Computed values

Task: estimate the PET-OMat-S (machine-learned potential) result for MgCd6SeTe6 [No. 160].
Answer: ΔEf -0.55 eV/atom

Q: What does DFT-r2SCAN give for Au3SnBi3 [No. 148]?
A: The ΔEf is 0.05 eV/atom.